Calculated properties

## orthorhombic CdP2, at a pressure of 3 GPa
TASK results
electron effective mass m*: 0.53 m_0

## ScB4As5 (I-4)
DFT-r2SCAN results
remark: doubtful
electron effective mass m*: 0.64 m_0

## BeMg3Te4 (P-4m2)
DFT-PBEsol results
electron effective mass m*: 0.26 m_0

## Zn7Se6Te (R3m)
DFT-r2SCAN results
electron effective mass m*: 0.12 m_0